DFT results

crystal  space group  case  functional  magnetic moment per atom [Bohr magnetons per atom]
Mn-Ru-Ga compound MnRu2Ga  R-3m  -  MS-PBEl  0.00
Cr-Ga compound CrGa  Pm-3m  -0.8% uniaxial strain along [111]  r2SCAN meta-GGA  0.00